{"formula": "BN", "sg": "F-43m", "case": "Si on N's site, charge +2, 3 unpaired electrons, no free-carrier scattering, 1e20 defects/cm³", "xc": "HSE06 (partly with r²SCAN force constants) + T-matrix and Boltzmann transport", "remark": "the same calculation in r2SCAN missed its lab check on dopants that give free carriers; the defect's scattering is probably a little low; leaves out scattering by the defect's spin or reorientation; from a small supercell, whose images affect the defect strongly", "average rate of phonon scattering by defects at 3 THz from bond-stiffness changes alone [ns⁻¹]": 0.11, "average rate of phonon scattering by defects at 4 THz from bond-stiffness changes alone [ns⁻¹]": 0.35, "average rate of phonon scattering by defects at 6 THz from bond-stiffness changes alone [ns⁻¹]": 1.9, "average rate of phonon scattering by defects at 8 THz from bond-stiffness changes alone [ns⁻¹]": 6.7, "average rate of phonon scattering by defects at 12 THz from bond-stiffness changes alone [ns⁻¹]": 160, "average rate of phonon scattering by defects at 16 THz from bond-stiffness changes alone [ns⁻¹]": 160}
{"formula": "GaInZnO₄", "sg": "R3m, rhombohedral", "case": "Au_Zn, ordered model, q = +1, n_def = 1×10²⁰ cm⁻³, without phonon-carrier scattering", "xc": "PBEsol (partly with r²SCAN force constants) + T-matrix and Boltzmann transport", "remark": "the same calculation in r2SCAN missed its lab check on dopants that give free carriers; the defect's scattering is probably a little low; the real, disordered material conducts heat much less well", "average rate of phonon scattering by defects at 0.5 THz from bond-stiffness changes alone [ns⁻¹]": 0.021, "average rate of phonon scattering by defects at 1 THz from bond-stiffness changes alone [ns⁻¹]": 0.32, "average rate of phonon scattering by defects at 1.5 THz from bond-stiffness changes alone [ns⁻¹]": 1.9, "average rate of phonon scattering by defects at 2 THz from bond-stiffness changes alone [ns⁻¹]": 7.1, "average rate of phonon scattering by defects at 3 THz from bond-stiffness changes alone [ns⁻¹]": 55, "average rate of phonon scattering by defects at 4 THz from bond-stiffness changes alone [ns⁻¹]": 55}
{"formula": "C", "sg": "Fd-3m", "case": "In on C's site, charge +1, 2 unpaired electrons, no free-carrier scattering, 1e20 defects/cm³", "xc": "HSE06 (partly with r²SCAN force constants) + T-matrix and Boltzmann transport", "remark": "the same calculation in r2SCAN missed its lab check on dopants that give free carriers; leaves out scattering by the defect's spin or reorientation; rough, as its spin state depends on the k-points", "average rate of phonon scattering by defects at 4 THz from bond-stiffness changes alone [ns⁻¹]": 1.6, "average rate of phonon scattering by defects at 6 THz from bond-stiffness changes alone [ns⁻¹]": 9.9, "average rate of phonon scattering by defects at 8 THz from bond-stiffness changes alone [ns⁻¹]": 42, "average rate of phonon scattering by defects at 12 THz from bond-stiffness changes alone [ns⁻¹]": 310, "average rate of phonon scattering by defects at 16 THz from bond-stiffness changes alone [ns⁻¹]": 250, "average rate of phonon scattering by defects at 24 THz from bond-stiffness changes alone [ns⁻¹]": 130}
{"formula": "zinc-blende GeSi", "sg": "F-43m", "case": "Ta on Si's site, ordered model, charge +1, Ta relaxed off the site, like an interstitial beside a vacancy, no free-carrier scattering, 1e20 defects/cm³", "xc": "r²SCAN + T-matrix and Boltzmann transport", "remark": "this method missed its lab check on dopants that give free carriers; the real, disordered material conducts heat much less well", "average rate of phonon scattering by defects at 0.5 THz from bond-stiffness changes alone [ns⁻¹]": 0.033, "average rate of phonon scattering by defects at 1 THz from bond-stiffness changes alone [ns⁻¹]": 0.59, "average rate of phonon scattering by defects at 1.5 THz from bond-stiffness changes alone [ns⁻¹]": 4.3, "average rate of phonon scattering by defects at 2 THz from bond-stiffness changes alone [ns⁻¹]": 68, "average rate of phonon scattering by defects at 3 THz from bond-stiffness changes alone [ns⁻¹]": 110, "average rate of phonon scattering by defects at 4 THz from bond-stiffness changes alone [ns⁻¹]": 160}